Simulation summary

orthorhombic B5 Be1 Nb1 Zr2 [Amm2] by r²SCAN => B_0 238 GPa
monoclinic B2 Be1 O4 [Pc], temperature: 1200, phases: crystal by r²SCAN => mean atomic volume of the crystalline phase from first-principles MD at 1200 K 7.27 A^3/atom
tetragonal Ba4 In1 O12 Sb3 [I4₁/amd] by r²SCAN => high-frequency dielectric constant ε_∞ (r2SCAN) 5.52
trigonal Ge1 Hg1 Te1 [P3m1], (011̄1) slab by r2SCAN+rVV10 => specific surface energy 0.37 J m-2
LiCrO2 [Pnma] by r²SCAN => B_0 168 GPa [experiment: LiCrO2 (R-3m): bulk modulus 161 GPa]
tetragonal N5 Nb1 Zr4 [I4/m] by r²SCAN => cell volume per atom 11.8 A^3/atom
orthorhombic Cd1 O3 Zn2 [Cmc2₁] by HSE06+D3 => formation energy -1.36 eV per atom
orthorhombic Al1 Cu3 Te4 [Pmn2₁] by r²SCAN => degree of current spin polarization (negative when minority-spin dominated) 0.00 %, smallest unscreened plasma frequency for any polarisation direction 2.68 eV, intraband plasma frequency maximised over crystal directions 3.08 eV, ρλ 22.9 10⁻¹⁶ Ω m², minimum ρλ over the transport axes 20.3 10⁻¹⁶ Ω m², ρ × λ (worst-case axis) 28.7 10⁻¹⁶ Ω m²
Mg2IrAg [P63/mmc] by r²SCAN => cell volume per atom 17.6 A^3/atom
cubic N3 O1 Sc3 Zr1 [Pm3̄m], spin-orbit: if heavy by anisotropic Eliashberg theory in r2SCAN => r2SCAN superconducting critical temperature from the anisotropic Eliashberg equations with any spin–orbit coupling (SOC) correction applied 0.6 K
hexagonal Bi1 Pb1 Sc3 Te1 [P6₃mc], (101̄0) slab by r2SCAN+rVV10 => specific surface energy 0.94 J m-2
KPdF5 [P212121], (100) surface by r²SCAN => specific surface energy 0.15 J m-2